Computed values

At the LDA level, the Sc-Au-Ga compound ScAuGa [P6̄2m] shows a density of states within about 0.2 eV of the Fermi energy of 0.266 states/eV per atom.
According to vdW-DF-cx, NaHCl2 [Pnnm] (+4.5% uniaxial strain along [010]) has an atomic volume of 21.2 Å3/atom.
According to PBEsol, the Au-Zn compound Au₅Zn [P6̄2m] (-0.5% uniaxial strain along [0001]) has a density of states within about 0.2 eV of the Fermi energy of 0.279 states/eV per atom, an E_strained − E_unstrained of 0.227 meV atom⁻¹ and a uniaxial stress (+ tensile, − compressive) of -0.404 GPa.
At the WC level, NaCuBi2O2Se2 [P-4m2] (remark: doubtful: it includes the strain energy of another functional's geometry) shows a formation enthalpy of -0.76 eV atom⁻¹.
According to PBEsol, BaFSe₂Y [P4/mmm] has a computed lowest direct band-gap energy E_dir of 1.657 eV.
According to WC, the Au-Pb-Bi compound AuPbBi [F4̄3m] (remark: doubtful: it includes the strain energy of another functional's geometry) has an energy per atom referenced to the P3m1 structure of -49.35 meV atom⁻¹.
According to LDA, C₁₈H₁₂N₂O₂ [C2] has a computed band gap of 2.78 eV.
According to WC, CsCdAlP2 [C2/m] has a computed lowest direct band-gap energy E_dir of 1.035 eV.